Calculated properties

indium gallium zinc oxide (P2/m, no. 10), W-H pair (W_In–Hᵢ), ordered-cation cell, In site, coordination number 6 (O), d_avg = 2.19 Å, M = 1 μB (q = +3), M = 2 μB (q = +2) by HISS + one-dimensional multiphonon theory with HSE06 coupling (remark: the pair isn't bound at some charges; from an extrapolated curve; other routes probably dominate; such values missed their lab check badly, and real capture can be far faster) => direct MPE electron capture cross section at 300 K (initial charge +3) 6e-16 cm²
a single Sb adatom on Cu(111) by transition-state theory on r²SCAN+rVV10 (remark: this method missed its lab check on barriers; only a scale, as the barrier is under 3 kT) => k_hop per path along the easiest direction (T = 25 °C) 3.9e+11 s⁻¹, k_hop per path along the easiest direction (T = 100 °C) 5.2e+11 s⁻¹, k_hop per path along the easiest direction (T = 250 °C) 7.1e+11 s⁻¹, k_hop per path along the easiest direction (T = 400 °C) 8.4e+11 s⁻¹
P in place of one Mo atom in the top plane of the stepped Mo(321) surface by rev-vdW-DF2 (remark: this method missed its lab check on pure metals) => formation energy of substitutional P at the Mo site relative to PH₃(g) − 3/2 H₂(g) and Mo(s) -2.83 eV, segregation energy relative to the equivalent site 4.0 Å below the surface (negative if this site is favored) -2.66 eV
surface formed by adsorbing HBr on bare MgO(100) at an areal density of 5.7 nm⁻², cell area 1.41 nm² by r²SCAN+rVV10 (remark: a rebuilt layer, which a real surface needn't reach) => avg. Bader partial charge, added Br on 2 Mg -0.84 e, mean bonded Br-Mg interatomic distance, added Br attached to 2 Mg 2.587 Å
the aqueous cleavage of the Si-H bond of Si(GeH3)2(SiH3)-H (a cluster model of SiGe) by HF2⁻, 3 further explicit waters, etchant at 1 mol/L, associative path by B3LYP-D4/C-PCM (remark: this method missed its lab check) => increase in Gibbs energy at 25 °C across the pair of points setting the barrier in ωB97M-V 105.4 kJ mol⁻¹
(101̄4) surface of NiCl₂ with one extra NiCl₂ unit, reaction Ni* + 2 Cl* + CH4(g) → NiCl(CH3)(g) + HCl(g) at the added Ni atom (originally bonded to 4 Cl), cell area 1.44 nm² by r²SCAN+rVV10 (remark: this method missed its lab check on which materials etch) => overall reaction energy, normalized per atom removed 3.34 eV
TiN (Fm-3m), in compression along [100], other stresses relaxed by DFT-r2SCAN (remark: past the first instability in r2SCAN) => energy increase ΔE over the unstrained state at 14% compressive strain 596.7 meV atom⁻¹, energy increase ΔE over the unstrained state at 16% compressive strain 851.4 meV atom⁻¹, energy increase ΔE over the unstrained state at 18% compressive strain 1176.4 meV atom⁻¹, energy increase ΔE over the unstrained state at 20% compressive strain 1584.0 meV atom⁻¹, energy increase ΔE over the unstrained state at 22% compressive strain 2084.2 meV atom⁻¹, energy increase ΔE over the unstrained state at 24% compressive strain 2684.6 meV atom⁻¹
elemental ruthenium (P6₃/mmc, no. 194), unsupported 0.23-nm-thick nanosheet with (101̄0) faces, made, 2 atomic layers, both surfaces Ru-terminated and cleaved 0.78 Å above the next layer, T = 300 K, transport along [12̄10] by DFT-r2SCAN (remark: not checked against measurements; the relaxation wasn't fully converged; magnetic here, unlike the bulk, perhaps spuriously) => conductance per unit width in the ballistic limit (Fermi energy shifted by -0.2 eV) 6.16 G₀/nm, conductance per unit width in the ballistic limit (Fermi energy shifted by -0.1 eV) 6.18 G₀/nm, conductance per unit width in the ballistic limit (Fermi energy shifted by +0.1 eV) 6.09 G₀/nm, conductance per unit width in the ballistic limit (Fermi energy shifted by +0.2 eV) 6.46 G₀/nm